With transition-state theory on rev-vdW-DF2//r2SCAN+rVV10 (no better than guessing on published processes), we obtain for the initial uptake of MoCl5 after the inhibitor aniline (100 Pa; a layer with a one-molecule gap in each cell wherever it stays) on bare molybdenum(110) versus amorphous SiO2, OH coverage 4.1 nm⁻² (precursor partial pressure 10 Pa) (remark: this method missed its lab check on sticking probabilities; first steps on ideal surfaces, not a film's selectivity; one patch of a glass that a learned potential made; the slab has a lower form; this approach missed its lab check on selectivity; uptake on Mo(110) may be too high; uptake on SiO2 may be too low) a log10 of the uptake rate on Mo(110) over that on SiO2 (250 °C) of 2.0, a log10 of the uptake rate on Mo(110) over that on SiO2 (400 °C) of 2.5 and a log10 of the uptake rate on Mo(110) over that on SiO2 (550 °C) of 2.8.